{"compound": "Sr2HfSnO6", "space_group": "I4/m", "method": "DFT-r2SCAN", "V/N [Å³ per atom]": 13.4}
{"compound": "ScCu2InO4", "space_group": "C2/m", "method": "PBE+U", "V/N [Å³ per atom]": 13.7}